At the RPBE level, diffusion of the pair of substitutional Al and a vacancy on Si sites along the Σ3 (111)[1-10] symmetric tilt grain boundary in fluorite NiSi2 (remark: not checked against measurements) shows a defect segregation energy, E_seg, from the NiSi2 bulk to the boundary (negative for attraction) of 0.88 eV.